Calculated properties

Calculations on CH3 on Si-terminated C54 TiSi2(111) with a preadsorbed iodine density of 5.9 × 10¹⁴ atoms/cm² (1.36 nm² surface supercell) with rev-vdW-DF2 (remark: the layer has a lower arrangement that the search missed) yield a shortest bond from adsorbate C to surface Si of 1.91 Å and a C-H bond length within the adsorbate of 1.10 Å.
Calculations on NiCp2 adsorbed on Ni/Si-terminated NiSi(111) precovered with 2.6 N(CH3)2 per nm² (1.54 nm² surface supercell) with rev-vdW-DF2 yield a shortest bond from adsorbate C to surface Si of 1.97 Å, a longest Ni-C bond length within the adsorbate of 2.16 Å and a longest C-C bond length within the adsorbate of 1.55 Å.
Calculations on Co(EtCp)2 adsorbed on Si-terminated CoSi2(111) precovered with 8.1 H per nm² (1.49 nm² cell) with rev-vdW-DF2 (remark: the layer has a lower arrangement that the search missed) yield a shortest bond from adsorbate C to surface Si of 2.00 Å, a longest C-C bond length within the adsorbate of 1.53 Å and a longest Co-C bond length within the adsorbate of 2.09 Å.
Calculations on cyclo[CCHCHCHCHCH] adsorbed on Si-terminated Mo3Si(110) precovered with 17.7 Si per nm² (1.35 nm² surface supercell) with rev-vdW-DF2 (remark: the surface itself rearranges; the search may have missed a lower arrangement of the layer) yield a shortest bond from adsorbate C to surface Si of 1.87 Å and a longest C-C bond length within the adsorbate of 1.41 Å.